DFT results

| compound | space group | system | functional | remark | result |
|---|---|---|---|---|---|
| monoclinic HfO2 | P21/c | P on O's site, on the O site with 4 Hf neighbours at a mean 2.20 Å, net spin 1 μB at charge +4 and 0 μB at charge +3 | r²SCAN | it has rearranged away from the named sites; one charge is never the lowest (negative U); such values missed their lab check | Franck–Condon relaxation energy in charge state +4 after a vertical transition from charge state +3 0.87 eV; Huang–Rhys factor S for relaxation in charge state +4 from the geometry of charge state +3 23; ħΩ (charge +4, +4/+3 configuration coordinate) 30 meV; Franck–Condon relaxation energy in charge state +3 after a vertical transition from charge state +4 0.90 eV; Huang–Rhys factor S for relaxation in charge state +3 from the geometry of charge state +4 24; ħΩ (charge +3, +4/+3 configuration coordinate) 30 meV |
| α-quartz silicon dioxide | P3₂21 | Sb_{Si}, M_tot = 1 μ_B at q = 0, M_tot = 0 μ_B at q = -1, metastable state at q = 0 | HSE | such values missed their lab check | Franck–Condon relaxation energy in charge state 0 after a vertical transition from charge state -1 1.38 eV; Huang–Rhys factor S for relaxation in charge state 0 from the geometry of charge state -1 53; ħΩ (charge 0, 0/-1 configuration coordinate) 21 meV; Franck–Condon relaxation energy in charge state -1 after a vertical transition from charge state 0 1.57 eV; Huang–Rhys factor S for relaxation in charge state -1 from the geometry of charge state 0 48; ħΩ (charge -1, 0/-1 configuration coordinate) 27 meV |
| c-silicon | - | Pt_{Si}–Naᵢ pair, spin state with total moment 1 μB for defect charge +2 and 0 μB for defect charge +1 | HSE | the spin is unsure; the pair isn't bound at some charges; one charge would lose its carrier to a band; such values missed their lab check | Franck–Condon relaxation energy in charge state +2 after a vertical transition from charge state +1 0.13 eV; Huang–Rhys factor S for relaxation in charge state +2 from the geometry of charge state +1 9.9; ħΩ (charge +2, +2/+1 configuration coordinate) 14 meV; Franck–Condon relaxation energy in charge state +1 after a vertical transition from charge state +2 0.15 eV; Huang–Rhys factor S for relaxation in charge state +1 from the geometry of charge state +2 8.0; ħΩ (charge +1, +2/+1 configuration coordinate) 19 meV |
| beta-silicon nitride | P6₃/m | Pb_{Si}, spin state with total moment 0 μB for defect charge 0 and 1 μB for defect charge -1 | HSE | one charge is never the lowest (negative U); such values missed their lab check | Franck–Condon relaxation energy in charge state 0 after a vertical transition from charge state -1 1.01 eV; Huang–Rhys factor S for relaxation in charge state 0 from the geometry of charge state -1 18; ħΩ (charge 0, 0/-1 configuration coordinate) 49 meV; Franck–Condon relaxation energy in charge state -1 after a vertical transition from charge state 0 0.95 eV; Huang–Rhys factor S for relaxation in charge state -1 from the geometry of charge state 0 18; ħΩ (charge -1, 0/-1 configuration coordinate) 44 meV |